formula, symmetry, case, experiment, theory, remark, conduction band minimum below the vacuum level [eV]
M'-LuTaO4, P2/c, "(010) surface, 10.8 Å film", -, PBE, -, 3.57
Zr₂IrAuSn₂, "R3m, #160", "(112̄0) surface, 4.5 Å film", -, r²SCAN+D3(BJ)-ATM, -, 3.91
AgTaS₃, "Pnma, #62", "(001) surface, 6.1 Å film", -, PBEsol, -, 5.21
Mg₄CdS₅, "I4̄m2, #119", "(100) surface, 8.1 Å film", -, HSE06, -, 3.13
TaVO₅, "P2₁/m, #11", "(010) surface, 9.3 Å film", -, r²SCAN+rVV10, -, 5.17
Cd₂PI, "P3m1, #156", "(112̄0) surface, 10.9 Å film", -, HSE06@PBE, -, 3.69
GeSi₅C₂, "R3m, #160", "(112̄0) surface, 6.5 Å film", -, PBEsol, -, 4.54
stishovite (SiO₂), "P4₂/mnm, #136", "(001) surface, 6.7 Å film", SiO2 (amorphous): electron affinity = 0.9 eV (298 K), r2SCAN, -, 4.05
In2AlPSb2, Imm2, "(010) surface, 8.8 Å film", -, PBEsol, -, 4.18
NaLiAl₂O₄, "C2/m, #12", "(010) surface, 7.1 Å film", -, PBEsol, -, 2.16
SnGe2STe2, Cm, "(010) surface, 6.3 Å film", -, LDA, -, 4.43
InGaSSe, "R3m, #160", "2D sheet, 1 layer", -, PBE+D3, doubtful, 3.83
BaAgO2, -, "(001) film, about 9 Å thick (on the ordered crystal's own axes)", -, PBE, -, 3.32
KYF₄, "R3̄m, #166", "(112̄0) surface, 8.1 Å film", -, PBEsol, -, 1.13
Al₂PAs, "Cm, #8", "(010) surface, 6.0 Å film", -, PBEsol, -, 5.16
HfTiO₄, "I4̄m2, #119", "(100) surface, 5.8 Å film", -, r2SCAN, -, 3.93